Computed values

formula; symmetry; system; method; remark; result
Si (silicon); -; Sb–Se complex (Sb_Si–Se_Si), total spin moment of 0 μB in the +1 charge state and 1 μB in the 0 charge state; DD-r2SCAN; "it has rearranged away from the named sites; such values missed their lab check"; "vertical emission energy if radiative (electron capture at charge +1) 0.14 eV; vertical photoionization energy (electron release from charge 0) 0.24 eV; vertical emission energy if radiative (hole capture at charge 0) 0.91 eV; vertical photoionization energy (hole release from charge +1) 1.00 eV"
beta-Si3N4; P63/m; vacancy of Si, net spin 2 μB at charge 0 and 1 μB at charge -1; HISS; such values missed their lab check; "vertical emission energy if radiative (electron capture at charge 0) 3.89 eV; vertical photoionization energy (electron release from charge -1) 5.83 eV; vertical emission energy if radiative (hole capture at charge -1) 0.80 eV; vertical photoionization energy (hole release from charge 0) 2.74 eV"
baddeleyite-type HfO2; -; Tc on Hf's site, net spin 2 μB at charge -1 and 1 μB at charge -2; DD-r2SCAN; "the host also self-traps holes; such values missed their lab check"; "vertical emission energy if radiative (hole capture at charge -2) 4.48 eV; vertical photoionization energy (hole release from charge -1) 6.25 eV"
AlN (aluminum nitride); -; Si at the N position (Si_N), total spin moment of 3 μB in the +2 charge state and 2 μB in the +1 charge state; r²SCAN; "the spin is unsure; such energies were too low in their lab check"; "vertical emission energy if radiative (electron capture at charge +2) 3.05 eV; vertical photoionization energy (electron release from charge +1) 4.44 eV; vertical emission energy if radiative (hole capture at charge +1) 0.46 eV; vertical photoionization energy (hole release from charge +2) 1.86 eV"
4H-silicon carbide; -; Co at the Si position (Co_Si), at the h site of Si, total magnetic moment 0 μ_B for q = +1 and 1 μ_B for q = 0; r²SCAN; such energies were too low in their lab check; "vertical emission energy if radiative (electron capture at charge +1) 1.50 eV; vertical photoionization energy (electron release from charge 0) 2.12 eV; vertical emission energy if radiative (hole capture at charge 0) 0.48 eV; vertical photoionization energy (hole release from charge +1) 1.11 eV"
α-quartz silica; -; As–vacancy complex (As_Si–V_O), total spin moment of 1 μB in the 0 charge state and 0 μB in the -1 charge state; r²SCAN; such energies were too low in their lab check; "vertical emission energy if radiative (electron capture at charge 0) 0.48 eV; vertical photoionization energy (electron release from charge -1) 3.56 eV; vertical emission energy if radiative (hole capture at charge -1) 3.05 eV; vertical photoionization energy (hole release from charge 0) 6.13 eV"
α-alumina; -; Ru interstitial (Ru_i), net magnetization 1 μB (q = +3), 0 μB (q = +2), metastable geometry for q = +3; DD-r2SCAN; such values missed their lab check; "vertical emission energy if radiative (electron capture at charge +3) 6.21 eV; vertical photoionization energy (electron release from charge +2) 8.54 eV; vertical emission energy if radiative (hole capture at charge +2) 1.61 eV; vertical photoionization energy (hole release from charge +3) 3.94 eV"
monoclinic ZrO2; P21/c; Os on Zr's site, net spin 2 μB at charge 0 and 1 μB at charge -1; r²SCAN; such energies were too low in their lab check; "vertical emission energy if radiative (electron capture at charge 0) 0.55 eV; vertical photoionization energy (electron release from charge -1) 2.02 eV"
GaN (gallium nitride); -; Ga-on-N antisite (Ga_N), total spin moment of 3 μB in the +1 charge state and 2 μB in the 0 charge state; HSE; such energies were too low in their lab check; "vertical emission energy if radiative (electron capture at charge +1) 0.48 eV; vertical photoionization energy (electron release from charge 0) 1.63 eV; vertical emission energy if radiative (hole capture at charge 0) 1.58 eV; vertical photoionization energy (hole release from charge +1) 2.73 eV"
Ge (germanium); -; Ag substitutional (Ag_Ge), total spin moment of 0 μB in the +1 charge state and 1 μB in the 0 charge state; DD-r2SCAN; "the spin is unsure; depends on the cell's size; such values missed their lab check"; "vertical emission energy if radiative (electron capture at charge +1) 0.57 eV; vertical photoionization energy (electron release from charge 0) 0.65 eV; vertical emission energy if radiative (hole capture at charge 0) 0.06 eV; vertical photoionization energy (hole release from charge +1) 0.13 eV"
hexagonal lanthanum oxide; -; O vacancy (V_O), O site, CN = 6 (La), d_avg = 2.73 Å, M = 0 μB (q = +2), 1 μB (q = +1), metastable at q = +2; DD-r2SCAN; such values missed their lab check; "vertical emission energy if radiative (electron capture at charge +2) 1.50 eV; vertical photoionization energy (electron release from charge +1) 3.44 eV"
HfZrO4 (HZO); Pc, no. 7; Pt at the Hf position (Pt_Hf), net magnetization 1 μB (q = -1), 0 μB (q = -2), metastable geometry for q = -2; HSE; such energies were too low in their lab check; "vertical emission energy if radiative (electron capture at charge -1) 1.06 eV; vertical photoionization energy (electron release from charge -2) 3.93 eV"
zincblende SiGe; F-43m, no. 216; Hg at the Si position (Hg_Si), chemically ordered alloy, total spin moment of 2 μ_B in the 0 charge state and 1 μ_B in the -1 charge state; HSE; "the spin is unsure; such energies were too low in their lab check"; "vertical emission energy if radiative (electron capture at charge 0) 0.65 eV; vertical photoionization energy (electron release from charge -1) 0.84 eV; vertical emission energy if radiative (hole capture at charge -1) 0.25 eV; vertical photoionization energy (hole release from charge 0) 0.45 eV"
sinoite (disilicon dinitride oxide); -; Si vacancy (V_Si), net magnetization 0 μB (q = 0), 1 μB (q = -1), metastable geometry for q = -1; r²SCAN; "one charge is never the lowest (negative U); such energies were too low in their lab check"; "vertical emission energy if radiative (electron capture at charge 0) 1.98 eV; vertical photoionization energy (electron release from charge -1) 4.09 eV; vertical emission energy if radiative (hole capture at charge -1) 1.53 eV; vertical photoionization energy (hole release from charge 0) 3.65 eV"
cubic diamond (carbon); -; Fe substitutional (Fe_C), total spin moment of 1 μB in the +1 charge state and 0 μB in the 0 charge state; HSE; such energies were too low in their lab check; "vertical emission energy if radiative (electron capture at charge +1) 4.85 eV; vertical photoionization energy (electron release from charge 0) 4.98 eV; vertical emission energy if radiative (hole capture at charge 0) 0.32 eV; vertical photoionization energy (hole release from charge +1) 0.45 eV"